First-principles data

Task: estimate the DFT-HSE06 result for missing O atom near the interface of amorphous HfO2 with amorphous SiO2 (at a depth of 0.3 Å in amorphous HfO2 from interface 1, with 1 Hf and 1 Si nearest neighbors) (remark: one site in one model; a metastable level; this method missed its lab check).
Answer: (+1/0) charge transition level above the a-HfO2 VBM 2.33 eV, trap depth below the conduction band of amorphous HfO2, +1/0 transition 3.22 eV, (+1/0) charge transition level above the a-SiO2 VBM 3.16 eV and trap depth below the conduction band of amorphous SiO2, +1/0 transition 4.31 eV

Q: What does DFT-r2SCAN give for missing O atom near the interface of amorphous HfO2 with amorphous Al2O3 (at a depth of 1.9 Å in amorphous Al2O3 from interface 2, with 3 Al and 1 Hf nearest neighbors) (remark: one site in one model; a metastable level in HSE06; not converged with the cell's size; the same calculation in HSE06 missed its lab check)?
A: The (+1/0) charge transition level above the a-HfO2 VBM is 2.37 eV.